DFT results

SrPd4Si (Pmma), neutral Sr interstitial, 24-atom cell; r2SCAN; displacement d_max of the most displaced host atom 3.319 angstrom
tetragonal SnNi14Mn (P4/mmm, #123), neutral O interstitial (O_i), 32-atom cell; PBEsol; displacement d_max of the most displaced host atom 0.268 angstrom
monoclinic Ga2Si2O7 (C2/m, #12), neutral H interstitial (H_i), 33-atom cell; r2SCAN; displacement d_max of the most displaced host atom 0.892 angstrom
monoclinic Pd9SrBa2 (C2/m, #12), neutral Pd self-interstitial (Pd_i), 36-atom cell; r2SCAN; displacement d_max of the most displaced host atom 0.976 angstrom